Computed values

WMo3 (110) surface (space group Cmme), 3.9 Å thick by GGA-PBE => electron work function 4.14 eV
Ta2W2Mo (110) surface (space group I4mm), 4.6 Å thick by GGA-PBE => average DOS within approximately ±0.2 eV of the Fermi level 1.419 states/eV per atom
SnSiO4 (010) surface (space group P21/c), 4.6 Å thick by GGA-PBEsol => γ_surf 1.09 J/m²
LiCuClBr (11-20) surface (space group P3m1), 7.8 Å thick by GGA-PBE => calculated minimum direct band gap 2.447 eV
InGaTe2 (space group I222) by r2SCAN meta-GGA => calculated band gap 0.18 eV
chalcopyrite lithium thioindate, point defect Sb_S, x_Sb = 25% by GGA-PBE => M_tot per cell 1 Bohr magnetons, max. atomic spin moment ms 0.285 Bohr magnetons
rock-salt lead telluride (110) surface (space group Fm-3m), 18.6 Å thick by HSE06@PBE => calculated minimum direct band gap 1.257 eV [measured: bulk PbTe (rocksalt, Fm-3m): smallest direct gap = 0.32 eV (300 K)]
CdHg3I3Br5 (space group Pmm2) by revPBE+D3 (remark: doubtful: it includes the strain energy of another functional's geometry) => E_f -0.61 eV per atom